Q: What does DFT (r2SCAN) give for monoclinic CaDyN2NbO4Ti (#7) (remark: 4f levels left out)?
A: The theoretical band gap is 1.95 eV.

Q: What does DFT (r2SCAN) give for hexagonal Ga8Mg2Ni9 (#191)?
A: The formation energy is -0.39 eV per atom.